Eu2BrClF2 in P4mm by r²SCAN => rms displacement of F along c at 298 K 0.113 Å, square root of the mean-square displacement (MSD) of F along an axis normal to c at 298 K 0.104 Å
Ba2YB2O6Cl in P2_1/m by r²SCAN => rms vibrational amplitude of Ba in the a direction at 298 K 0.095 Å, rms displacement of Ba along the b axis at 298 K 0.099 Å, rms displacement of Ba along c at 298 K 0.101 Å, rms vibrational amplitude of Y in the a direction at 298 K 0.069 Å, rms displacement of Y along the b axis at 298 K 0.067 Å, rms displacement of Y along c at 298 K 0.082 Å
anti-K2NiF4-type Ca4P2O by r²SCAN => rms displacement of Ca along c at 298 K 0.103 Å, square root of the mean-square displacement (MSD) of Ca along an axis normal to c at 298 K 0.111 Å, rms displacement of P along c at 298 K 0.079 Å, square root of the mean-square displacement (MSD) of P along an axis normal to c at 298 K 0.099 Å, rms displacement of O along c at 298 K 0.160 Å, square root of the mean-square displacement (MSD) of O along an axis normal to c at 298 K 0.070 Å
dissakisite CaLaMgAl2Si3O13H by r²SCAN => rms vibrational amplitude of O in the a direction at 298 K 0.076 Å, rms displacement of O along the b axis at 298 K 0.080 Å, rms displacement of O along c at 298 K 0.078 Å
Na2PbI4 in Cmmm by r2SCAN+rVV10 => rms vibrational amplitude of I in the a direction at 298 K 0.153 Å, rms displacement of I along the b axis at 298 K 0.161 Å, rms displacement of I along c at 298 K 0.153 Å
RuSbO4 in P2_1/c by r²SCAN => rms vibrational amplitude of O in the a direction at 298 K 0.072 Å, rms displacement of O along the b axis at 298 K 0.077 Å, rms displacement of O along c at 298 K 0.072 Å
LiCs2AsO4 in Cmc2_1 by r²SCAN => rms vibrational amplitude of As in the a direction at 298 K 0.092 Å, rms displacement of As along the b axis at 298 K 0.118 Å, rms displacement of As along c at 298 K 0.104 Å, rms vibrational amplitude of O in the a direction at 298 K 0.127 Å, rms displacement of O along the b axis at 298 K 0.153 Å, rms displacement of O along c at 298 K 0.134 Å
MgMn2O4 in I41/a by r2SCAN+U => rms displacement of Mg along c at 298 K 0.071 Å, square root of the mean-square displacement (MSD) of Mg along an axis normal to c at 298 K 0.074 Å, rms displacement of Mn along c at 298 K 0.060 Å, square root of the mean-square displacement (MSD) of Mn along an axis normal to c at 298 K 0.067 Å, rms displacement of O along c at 298 K 0.069 Å, square root of the mean-square displacement (MSD) of O along an axis normal to c at 298 K 0.078 Å
GaScLa2O6 in P2_1/c by r²SCAN => rms vibrational amplitude of Ga in the a direction at 298 K 0.059 Å, rms displacement of Ga along the b axis at 298 K 0.060 Å, rms displacement of Ga along c at 298 K 0.059 Å, rms vibrational amplitude of O in the a direction at 298 K 0.080 Å, rms displacement of O along the b axis at 298 K 0.084 Å, rms displacement of O along c at 298 K 0.081 Å
boron triiodide (BI3) in P6_3/m by r2SCAN+rVV10 => rms displacement of B along c at 298 K 0.182 Å, square root of the mean-square displacement (MSD) of B along an axis normal to c at 298 K 0.170 Å, rms displacement of I along c at 298 K 0.234 Å, square root of the mean-square displacement (MSD) of I along an axis normal to c at 298 K 0.187 Å
GaFeAg2O4 in P-3m1 by r2SCAN+U => rms displacement of Ag along c at 298 K 0.068 Å, square root of the mean-square displacement (MSD) of Ag along an axis normal to c at 298 K 0.100 Å, rms displacement of Fe along c at 298 K 0.082 Å, square root of the mean-square displacement (MSD) of Fe along an axis normal to c at 298 K 0.067 Å, rms displacement of Ga along c at 298 K 0.075 Å, square root of the mean-square displacement (MSD) of Ga along an axis normal to c at 298 K 0.063 Å
ordered ZnTe0.2Se0.8 in I-4m2 by r²SCAN => rms displacement of Zn along c at 298 K 0.114 Å, square root of the mean-square displacement (MSD) of Zn along an axis normal to c at 298 K 0.113 Å, rms displacement of Te along c at 298 K 0.097 Å, square root of the mean-square displacement (MSD) of Te along an axis normal to c at 298 K 0.099 Å, rms displacement of Se along c at 298 K 0.097 Å, square root of the mean-square displacement (MSD) of Se along an axis normal to c at 298 K 0.095 Å
PdSrAsO6 in P312 by r²SCAN => rms displacement of Sr along c at 298 K 0.076 Å, square root of the mean-square displacement (MSD) of Sr along an axis normal to c at 298 K 0.095 Å, rms displacement of Pd along c at 298 K 0.073 Å, square root of the mean-square displacement (MSD) of Pd along an axis normal to c at 298 K 0.062 Å, rms displacement of As along c at 298 K 0.078 Å, square root of the mean-square displacement (MSD) of As along an axis normal to c at 298 K 0.067 Å
IrCa3N3 in Cmcm by r²SCAN => rms vibrational amplitude of Ca in the a direction at 298 K 0.079 Å, rms displacement of Ca along the b axis at 298 K 0.086 Å, rms displacement of Ca along c at 298 K 0.078 Å, rms vibrational amplitude of Ir in the a direction at 298 K 0.062 Å, rms displacement of Ir along the b axis at 298 K 0.063 Å, rms displacement of Ir along c at 298 K 0.071 Å
KSn2Cl5 in I4/mcm by r2SCAN+rVV10 => rms displacement of K along c at 298 K 0.169 Å, square root of the mean-square displacement (MSD) of K along an axis normal to c at 298 K 0.181 Å, rms displacement of Sn along c at 298 K 0.164 Å, square root of the mean-square displacement (MSD) of Sn along an axis normal to c at 298 K 0.176 Å, rms displacement of Cl along c at 298 K 0.160 Å, square root of the mean-square displacement (MSD) of Cl along an axis normal to c at 298 K 0.161 Å
Ga2Ca3P4 in Pnnm by r²SCAN => rms vibrational amplitude of Ca in the a direction at 298 K 0.122 Å, rms displacement of Ca along the b axis at 298 K 0.093 Å, rms displacement of Ca along c at 298 K 0.088 Å, rms vibrational amplitude of Ga in the a direction at 298 K 0.091 Å, rms displacement of Ga along the b axis at 298 K 0.084 Å, rms displacement of Ga along c at 298 K 0.088 Å
InAgGeTe4 in I-4 by r2SCAN+rVV10 => rms displacement of Te along c at 298 K 0.125 Å, square root of the mean-square displacement (MSD) of Te along an axis normal to c at 298 K 0.121 Å
GaCoTeO6 in P4_2nm by r2SCAN+U => rms displacement of Co along c at 298 K 0.044 Å, square root of the mean-square displacement (MSD) of Co along an axis normal to c at 298 K 0.049 Å, rms displacement of Ga along c at 298 K 0.049 Å, square root of the mean-square displacement (MSD) of Ga along an axis normal to c at 298 K 0.060 Å, rms displacement of Te along c at 298 K 0.041 Å, square root of the mean-square displacement (MSD) of Te along an axis normal to c at 298 K 0.046 Å
MgAlO5P in P2_1/c by r²SCAN => rms vibrational amplitude of P in the a direction at 298 K 0.064 Å, rms displacement of P along the b axis at 298 K 0.064 Å, rms displacement of P along c at 298 K 0.072 Å, rms vibrational amplitude of O in the a direction at 298 K 0.091 Å, rms displacement of O along the b axis at 298 K 0.088 Å, rms displacement of O along c at 298 K 0.095 Å
CsZn4P3 in P4/mmm by r²SCAN => rms displacement of Cs along c at 298 K 0.143 Å, square root of the mean-square displacement (MSD) of Cs along an axis normal to c at 298 K 0.138 Å, rms displacement of Zn along c at 298 K 0.132 Å, square root of the mean-square displacement (MSD) of Zn along an axis normal to c at 298 K 0.112 Å, rms displacement of P along c at 298 K 0.099 Å, square root of the mean-square displacement (MSD) of P along an axis normal to c at 298 K 0.099 Å
lanthanum disilicate (La2Si2O7) in P1 by r²SCAN => rms vibrational amplitude of La in the a direction at 298 K 0.073 Å, rms displacement of La along the b axis at 298 K 0.076 Å, rms displacement of La along c at 298 K 0.077 Å, rms vibrational amplitude of Si in the a direction at 298 K 0.065 Å, rms displacement of Si along the b axis at 298 K 0.066 Å, rms displacement of Si along c at 298 K 0.067 Å
Ni2MgF6 in P-31m by r2SCAN+U => rms displacement of Mg along c at 298 K 0.074 Å, square root of the mean-square displacement (MSD) of Mg along an axis normal to c at 298 K 0.077 Å, rms displacement of Ni along c at 298 K 0.081 Å, square root of the mean-square displacement (MSD) of Ni along an axis normal to c at 298 K 0.070 Å, rms displacement of F along c at 298 K 0.093 Å, square root of the mean-square displacement (MSD) of F along an axis normal to c at 298 K 0.088 Å
Al3Pt5 in Pbam by r²SCAN => rms vibrational amplitude of Pt in the a direction at 298 K 0.079 Å, rms displacement of Pt along the b axis at 298 K 0.079 Å, rms displacement of Pt along c at 298 K 0.069 Å, rms vibrational amplitude of Al in the a direction at 298 K 0.084 Å, rms displacement of Al along the b axis at 298 K 0.080 Å, rms displacement of Al along c at 298 K 0.078 Å
CoTi2O10P2 in P2_1/c by r2SCAN+U => rms vibrational amplitude of Co in the a direction at 298 K 0.082 Å, rms displacement of Co along the b axis at 298 K 0.071 Å, rms displacement of Co along c at 298 K 0.082 Å, rms vibrational amplitude of Ti in the a direction at 298 K 0.063 Å, rms displacement of Ti along the b axis at 298 K 0.068 Å, rms displacement of Ti along c at 298 K 0.064 Å
AlPtO4 in I4_1md by r²SCAN => rms displacement of Pt along c at 298 K 0.041 Å, square root of the mean-square displacement (MSD) of Pt along an axis normal to c at 298 K 0.044 Å, rms displacement of Al along c at 298 K 0.053 Å, square root of the mean-square displacement (MSD) of Al along an axis normal to c at 298 K 0.061 Å, rms displacement of O along c at 298 K 0.057 Å, square root of the mean-square displacement (MSD) of O along an axis normal to c at 298 K 0.068 Å
TiTl2O3 in Pnma by r²SCAN => rms vibrational amplitude of Tl in the a direction at 298 K 0.135 Å, rms displacement of Tl along the b axis at 298 K 0.140 Å, rms displacement of Tl along c at 298 K 0.141 Å, rms vibrational amplitude of Ti in the a direction at 298 K 0.090 Å, rms displacement of Ti along the b axis at 298 K 0.088 Å, rms displacement of Ti along c at 298 K 0.106 Å
scandium(III) selenide (Sc2Se3) in P2_1/m by r2SCAN+rVV10 => rms vibrational amplitude of Sc in the a direction at 298 K 0.103 Å, rms displacement of Sc along the b axis at 298 K 0.091 Å, rms displacement of Sc along c at 298 K 0.096 Å, rms vibrational amplitude of Se in the a direction at 298 K 0.091 Å, rms displacement of Se along the b axis at 298 K 0.090 Å, rms displacement of Se along c at 298 K 0.097 Å
KLi2As in Pmmn by r²SCAN => rms vibrational amplitude of As in the a direction at 298 K 0.095 Å, rms displacement of As along the b axis at 298 K 0.114 Å, rms displacement of As along c at 298 K 0.147 Å
LiMn3H6Se8O24 in R-3 by r2SCAN+U => rms displacement of Se along c at 298 K 0.109 Å, square root of the mean-square displacement (MSD) of Se along an axis normal to c at 298 K 0.102 Å, rms displacement of O along c at 298 K 0.136 Å, square root of the mean-square displacement (MSD) of O along an axis normal to c at 298 K 0.125 Å
HfMgN2 in I4_1/amd by r²SCAN => rms displacement of Mg along c at 298 K 0.087 Å, square root of the mean-square displacement (MSD) of Mg along an axis normal to c at 298 K 0.063 Å, rms displacement of Hf along c at 298 K 0.053 Å, square root of the mean-square displacement (MSD) of Hf along an axis normal to c at 298 K 0.055 Å, rms displacement of N along c at 298 K 0.062 Å, square root of the mean-square displacement (MSD) of N along an axis normal to c at 298 K 0.060 Å
melilite-type CoBa2Si2O7 by r2SCAN+U => rms displacement of Ba along c at 298 K 0.086 Å, square root of the mean-square displacement (MSD) of Ba along an axis normal to c at 298 K 0.088 Å, rms displacement of Co along c at 298 K 0.091 Å, square root of the mean-square displacement (MSD) of Co along an axis normal to c at 298 K 0.077 Å, rms displacement of Si along c at 298 K 0.071 Å, square root of the mean-square displacement (MSD) of Si along an axis normal to c at 298 K 0.074 Å
CuCoGaO4 in Imma by r2SCAN+U => rms vibrational amplitude of Cu in the a direction at 298 K 0.059 Å, rms displacement of Cu along the b axis at 298 K 0.061 Å, rms displacement of Cu along c at 298 K 0.059 Å, rms vibrational amplitude of Co in the a direction at 298 K 0.068 Å, rms displacement of Co along the b axis at 298 K 0.069 Å, rms displacement of Co along c at 298 K 0.065 Å